DFT results

| crystal | space group | case | method | remark | (+/0) defect level above the top of the valence band [eV] | (+/0) defect level below the bottom of the conduction band [eV] |
|---|---|---|---|---|---|---|
| Se7 Te1 Zn8 | F-43m, #216 | Er-on-Zn substitution, Wyckoff position 16e at (0.62, 0.62, 0.62) | r2SCAN with HSE06 band edges | 4f levels left out | 2.10 | 0.02 |